Simulation summary

At the r²SCAN level, the yttrium rhenium boride YReB4 (Pbam, no. 55) shows a ρ_calc of 8.51 g/cm3, a decomposition energy ΔEd (compound minus competing phases) of -17 meV per atom, a cohesive energy (E_coh) of 6.71 eV/atom and a N(EF) of 0.26 per eV per atom.

At the r²SCAN level, V3AuC2 (P-3m1) (no spin) shows a ρ_calc of 9.16 g/cm3, a cohesive energy (E_coh) of 5.95 eV/atom and a N(EF) of 0.475 per eV per atom.